First-principles data

r²SCAN+rVV10 shifted to the HSE06 gap gives C<sub>11</sub>H<sub>20</sub>N<sub>2</sub>O<sub>2</sub> (space group Pc) a static refractive index n(0) of 1.57, an electronic contribution to the dielectric constant of 2.47, a real refractive index (589 nm) of 1.59, a long-wavelength Δn of 0.102, a birefringence (λ = 589 nm) of 0.110 and an Abbe number of 57.

r²SCAN+rVV10 gives TlGdPo<sub>2</sub> (space group R-3m) an atomic volume of 36.6 A^3/atom.